Simulation summary

Compound & Symmetry & Theory & Remark & Result \\
\hline
Nb$_{4}$Ru & Fmmm & PBEsol & without LO-TO splitting & highest phonon wavenumber at q = 0 (without LO–TO splitting) 228 cm-1 \\
AuSn$_{2}$ & R-3m & SOGGA & without LO-TO splitting & highest phonon wavenumber at q = 0 (without LO–TO splitting) 115 cm-1 \\
Y2ZrN3 & I4/mmm & r²SCAN & - & lattice parameter along the a axis 3.386 angstrom; cell parameter along the c axis 14.30 angstrom; mass per unit volume 6.299 g/cc; nearest-neighbor distance averaged over all atoms 2.316 angstrom \\
Be$_{3}$CdZn$_{2}$Se$_{6}$ & P3m1 & r²SCAN & - & average volume per atom 20.8 Å³/atom \\
Cd4ZnS2Se3 & Imm2 & Stillinger-Weber (force field) & without LO-TO splitting & highest phonon wavenumber at q = 0 (without LO–TO splitting) 415 cm-1 \\
CdCo$_{3}$Ge$_{2}$ & P6/mmm & r²SCAN & - & density of states within about 0.2 eV of the Fermi energy 0.548 states/eV per atom; maximum local spin moment 1.187 μB \\
Ba$_{2}$Sn$_{3}$PbO$_{6}$ & P1 & MACE-MPA-0 (machine-learned potential) & - & average volume per atom 22.5 Å³/atom \\
TaV2C2 & R-3m & r²SCAN & - & ΔE$_{f}$ -0.64 eV atom⁻¹ \\